Simulation summary

2H-AlN, Fe substitutional on Al (Fe_Al), M_tot = 4 μ_B at q = +1, M_tot = 5 μ_B at q = 0; DD-r²SCAN (remark: such values missed their lab check); free-to-bound emission linewidth at 0 K (electron capture in charge state +1) 0.54 eV
monoclinic HfO2 (P2_1/c), O vacancy complexed with H in an interstitial position (V_O–H_i), O site surrounded by 3 Hf atoms averaging 2.08 Å away, m_tot(q = +2) = 1 μB, m_tot(q = +1) = 0 μB, q = +2 not in its ground-state configuration; DD-r²SCAN (remark: one charge is never the lowest (negative U); the pair isn't bound at some charges; such values missed their lab check); free-to-bound emission linewidth at 0 K (electron capture in charge state +2) 0.54 eV
ordered Hf0.5Zr0.5O2 (Pc), C substitutional on O (C_O), at an O site coordinated by 2 Hf and 2 Zr (mean distance 2.19 Å), magnetic moment 0 μB in charge state +2 and 1 μB in charge state +1, metastable configuration in charge state +2; HISS (remark: one charge is never the lowest (negative U); the host also self-traps holes; such values missed their lab check); FWHM at 0 K of the luminescence from hole capture by a centre of charge +1 0.57 eV
diamond (C), N in an interstitial position (N_i), M_tot = 0 μ_B at q = +1, M_tot = 1 μ_B at q = 0; HSE06 (remark: such values missed their lab check); free-to-bound emission linewidth at 0 K (electron capture in charge state +1) 0.31 eV; FWHM at 0 K of the luminescence from hole capture by a centre of charge 0 0.17 eV
4H-SiC (P63mc), F on C's site next to a vacancy of C, on the hexagonal site of C and the quasi-cubic site of C, net spin 1 μB at charge +2 and 0 μB at charge +1, in a metastable form at charge +2; r²SCAN (remark: it has rearranged away from the named sites; such values missed their lab check); free-to-bound emission linewidth at 0 K (electron capture in charge state +2) 0.35 eV
wurtzite GaN (P63mc), P on N's site next to interstitial F, net spin 0 μB at charge +3 and 1 μB at charge +2, in a metastable form at charge +3; HISS (remark: it has rearranged away from the named sites; one charge is never the lowest (negative U); such values missed their lab check); free-to-bound emission linewidth at 0 K (electron capture in charge state +3) 0.42 eV